alpha-uranophane (CaU2Si2O10(OH)2·5H2O): calculated and measured properties

### Density
| source | value | notes |
|---|---|---|
| r²SCAN | 3.87 g/cm³ | calculated |
| measured | 3.85 g/cm³ | uranophane, calculated from X-ray cell |
| measured | 3.83 g/cm³ | uranophane |
| measured | 3.9 g/cm³ | uranophane |